{"compound": "CrF3", "space_group": "C2/m", "method": "r2SCAN+U+rVV10 shifted to the HSE06 gap", "direct-transition absorption onset at α = 1 × 10⁴ cm⁻¹ [eV]": 5.41, "computed absorption threshold measured from the band-gap energy [eV]": 0.11, "direct-transition absorption onset at α = 10 × 10⁴ cm⁻¹ [eV]": 8.27, "α at 589 nm (direct transitions only) [per μm]": 0.00, "photovoltaic efficiency limit of a 0.5 μm film from direct optical transitions [%]": 0.0}
{"compound": "triclinic Hf2ON2", "space_group": "P1", "method": "r2SCAN shifted to the HSE06 gap", "direct-transition absorption onset at α = 1 × 10⁴ cm⁻¹ [eV]": 3.79, "computed absorption threshold measured from the band-gap energy [eV]": 0.66, "direct-transition absorption onset at α = 10 × 10⁴ cm⁻¹ [eV]": 4.18, "α at 589 nm (direct transitions only) [per μm]": 0.00, "photovoltaic efficiency limit of a 0.5 μm film from direct optical transitions [%]": 0.9}
{"compound": "SrMgCo(PO4)2", "space_group": "P-1", "method": "r2SCAN+U shifted to the HSE06 gap", "direct-transition absorption onset at α = 1 × 10⁴ cm⁻¹ [eV]": 4.89, "computed absorption threshold measured from the band-gap energy [eV]": 0.06, "direct-transition absorption onset at α = 10 × 10⁴ cm⁻¹ [eV]": 7.30, "α at 589 nm (direct transitions only) [per μm]": 0.00, "photovoltaic efficiency limit of a 0.5 μm film from direct optical transitions [%]": 0.0}
{"compound": "monoclinic C2H2N8O3Pb", "space_group": "C2/c", "method": "r2SCAN+rVV10 shifted to the HSE06 gap", "direct-transition absorption onset at α = 1 × 10⁴ cm⁻¹ [eV]": 4.26, "computed absorption threshold measured from the band-gap energy [eV]": 0.03, "direct-transition absorption onset at α = 10 × 10⁴ cm⁻¹ [eV]": 4.34, "α at 589 nm (direct transitions only) [per μm]": 0.00, "photovoltaic efficiency limit of a 0.5 μm film from direct optical transitions [%]": 0.0}
{"compound": "orthorhombic KZnPO4", "space_group": "Pna21", "method": "r2SCAN shifted to the HSE06 gap", "direct-transition absorption onset at α = 1 × 10⁴ cm⁻¹ [eV]": 6.87, "computed absorption threshold measured from the band-gap energy [eV]": 0.83, "direct-transition absorption onset at α = 10 × 10⁴ cm⁻¹ [eV]": 7.44, "α at 589 nm (direct transitions only) [per μm]": 0.00, "photovoltaic efficiency limit of a 0.5 μm film from direct optical transitions [%]": 0.0}
{"compound": "monoclinic C13H14N2O4", "space_group": "P21", "method": "r2SCAN+rVV10 shifted to the HSE06 gap", "direct-transition absorption onset at α = 1 × 10⁴ cm⁻¹ [eV]": 4.32, "computed absorption threshold measured from the band-gap energy [eV]": 0.03, "direct-transition absorption onset at α = 10 × 10⁴ cm⁻¹ [eV]": 4.37, "α at 589 nm (direct transitions only) [per μm]": 0.00, "photovoltaic efficiency limit of a 0.5 μm film from direct optical transitions [%]": 0.0}
{"compound": "trigonal KCdPuCl6", "space_group": "P-31c", "method": "r2SCAN+rVV10 shifted to the HSE06 gap", "direct-transition absorption onset at α = 1 × 10⁴ cm⁻¹ [eV]": 5.49, "computed absorption threshold measured from the band-gap energy [eV]": 1.82, "direct-transition absorption onset at α = 10 × 10⁴ cm⁻¹ [eV]": 5.84, "α at 589 nm (direct transitions only) [per μm]": 0.00, "photovoltaic efficiency limit of a 0.5 μm film from direct optical transitions [%]": 0.0}
{"compound": "monoclinic Bi3FeMo2O12", "method": "r2SCAN+U shifted to the HSE06 gap", "direct-transition absorption onset at α = 1 × 10⁴ cm⁻¹ [eV]": 3.60, "computed absorption threshold measured from the band-gap energy [eV]": 0.03, "direct-transition absorption onset at α = 10 × 10⁴ cm⁻¹ [eV]": 3.87, "α at 589 nm (direct transitions only) [per μm]": 0.00, "photovoltaic efficiency limit of a 0.5 μm film from direct optical transitions [%]": 0.9}